DFT results

We ran r²SCAN+rVV10 on a monoclinic Sr6S5Se(010) slab (#12) (film thickness 19.1 Å) and found that its surface energy is 1.1 J/m2.

We ran WC on tetragonal InAu2Sb (#123) and found that its density of states within about 0.4 eV of the Fermi level is 0.399 states/eV per atom.

We ran MACE-MPA-0 (machine-learned potential) on the point defect V_K⁰ (next to 4 Bi, 1 K, 3 Na and 3 Rb) in trigonal RbK3Na2Bi2 (#156) (32-atom simulation cell, with respect to the elemental phases) and found that its formation energy is 0.5 eV.

We ran r²SCAN on tetragonal BaPdGe3 (#107) and found that its volume is 22 Å³/atom.

When the point defect Cu_Pt (site 1 of 4) in monoclinic CoPt7Ni6 (#12) (on 1 of 21 sublattice sites) is calculated with GGA-PBEsol (remark: doubtful), the net spin moment of the cell is 24.3 μB.

We ran HSE06+D3(BJ) on a neutral S-on-In antisite (site 8 of 8) in In8Te3Se3S2 (Pm) (32-atom cell, from the pure elements) (remark: doubtful: it includes the strain energy of another functional's geometry) and found that its formation energy is 1.9 eV.

When the point defect Li_V in trirutile Ta2VO6 (on 1 of 4 sublattice sites) is calculated with PBEsol+SOC (remark: not the ground state), the net spin moment of the cell is 7.986 μB, the largest spin moment on one atom is 2.167 μB and the largest orbital moment on one atom, in size is 0.060 μB.

We ran r²SCAN on the (101) surface of Ca5PdAg4 (P4/mmm) (3.5 Å film) and found that its density of states within about 0.2 eV of the Fermi level is 0.723 states/eV per atom.

We ran MACE-MPA-0 (machine-learned potential) on a monoclinic Ag4Zn2Ga5(001) slab (#12) (film thickness 12.6 Å) and found that its surface energy is 0.7 J/m2.

When the (11-20) surface of HgInPSe (R3m) (6.3 Å film) is calculated with BEEF-vdW (remark: doubtful: it includes the strain energy of another functional's geometry), the surface energy is 0.4 J/m2.

When a rhombohedral CoCuSn4(11-20) slab (#166) (film thickness 6.6 Å) is calculated with GGA-PBEsol, the density of states within about 0.2 eV of the Fermi level is 0.774 states/eV per atom.

When monoclinic Mo2PtPd6 (#12) is calculated with r²SCAN, the volume is 15 Å³/atom.

We ran r²SCAN on monoclinic Hf2Nb4C3 (#12) and found that its volume is 15 Å³/atom.

When the point defect P_Se in orthorhombic Cu2CdSnS2Se2 (#42) (on 1 of 8 sublattice sites) is calculated with PET-OMat-S (machine-learned potential), the substitution energy is 0.8 eV.

When orthorhombic Pt3Ni (#47) is calculated with PBEsol+DMFT, the calculated band gap is 0.0 eV.

We ran AM05 on a monoclinic SrCa3Zn(010) slab (#8) (film thickness 6.2 Å) (remark: doubtful: it includes the strain energy of another functional's geometry) and found that its surface energy is 0.8 J/m2.

When the point defect Ru_Cu in 3R beta-CuCNS (#160) (on 1 of 8 sublattice sites) is calculated with r²SCAN+rVV10, the substitution energy is 2.3 eV.

We ran r²SCAN on an orthorhombic YbPtGe(001) slab (#62) (film thickness 11.2 Å) (remark: doubtful) and found that its density of states within about 0.2 eV of the Fermi level is 2.237 states/eV per atom.

When a tetragonal Hf2PdCu(110) slab (#123) (film thickness 9.2 Å) is calculated with r²SCAN+SOC (remark: doubtful: it includes the strain energy of another functional's geometry), the surface energy is 1.8 J/m2.

We ran GGA-PBEsol on monoclinic Mg6W3O14N (#8) (closely spaced impurity pair) (remark: doubtful) and found that its calculated widest gap near the Fermi level is 1.260 eV.

When a (0001) thin film of RhPd (film thickness ca. 9 Å, {0001} surface in the underlying hexagonal setting, Au substitution at the outermost Pd positions) is calculated with DFT-LDA, the density of states within about 0.2 eV of the Fermi level is 1.188 states/eV per atom.

We ran r²SCAN+D3(BJ) on a vanadium-for-Ti substitution in ordered inverse spinel Zn2TiO4 (on 1 of 4 sublattice sites) and found that its net spin moment of the cell is 1 μB and its largest spin moment on one atom is 0.848 μB.

We ran rev-vdW-DF2 on the point defect Zr_Ta (next to 8 Co and 4 Ru) in tetragonal Ta2Ru3Co3 (#115) (on 1 of 8 sublattice sites) (remark: doubtful: it includes the strain energy of another functional's geometry) and found that its substitution energy is 0.3 eV.

When the point defect V_Si⁰ (site 5 of 5) in monoclinic GeSi5 (#3) (germanium-rich, 48 atoms/cell) is calculated with HSE (remark: doubtful: it includes the strain energy of another functional's geometry), the formation energy is 4.1 eV.

We ran BLYP on a trigonal CdCo2F6(10-10) slab (#162) (film thickness 13.4 Å) (remark: doubtful: it includes the strain energy of another functional's geometry) and found that its surface energy is 0.6 J/m2.

We ran r²SCAN on a cubic Ba2SrSeO6(110) slab (#225) (film thickness 5.9 Å) and found that its calculated band gap is 2.0 eV.

We ran DFT-LDA on a tetragonal CrPt5(110) slab (#123) (film thickness 3.8 Å) (remark: doubtful: the cells may differ in a second way, such as a distortion that only some of them made, so their differences needn't come from the stated change) and found that its net magnetic moment is 0.1 μB/atom.

When the point defect Ru_Al (site 2 of 2) in D022 TiAl3 (#139) (on 1 of 27 sublattice sites) is calculated with r²SCAN, the density of states within about 0.4 eV of the Fermi level is 0.471 states/eV per atom.

We ran HSE on a trigonal Ba2MgF6(10-10) slab (#164) (film thickness 19.9 Å) and found that its surface energy is 0.6 J/m2.

We ran optB88-vdW on Nb substituting for W in WTi2O6 (C222) (1 in 4) (remark: doubtful: it includes the strain energy of another functional's geometry) and found that its substitution energy is -3.0 eV.

We ran DFT-LDA on rutile VO2 (P42/mnm) and found that its density of states within about 0.4 eV of the Fermi level is 0.660 states/eV per atom, its spin polarisation near the Fermi level is 47.43 % and its largest spin moment on one atom is 0.908 μB.

When rhombohedral Ti3Pd4 (#148) is calculated with r²SCAN, the density of states within about 0.4 eV of the Fermi level is 0.974 states/eV per atom.